{"formula": "zinc-blende GaAs", "sg": "F-43m", "case": "interstitial Ti", "xc": "HSE", "distance from the Ti atom to its nearest neighbour, Ga (charge +2) [Å]": 2.65, "distance from the Ti atom to its nearest neighbour, Ga (charge +1) [Å]": 2.61}
{"formula": "CuAu-I AlGaAs2", "case": "interstitial Ti atom (Ti_i), alloy with an ordered atomic arrangement", "xc": "HSE", "distance from the Ti atom to its nearest neighbour, Ga (charge +2) [Å]": 2.67, "distance from the Ti atom to its nearest neighbour, Ga (charge +1) [Å]": 2.61}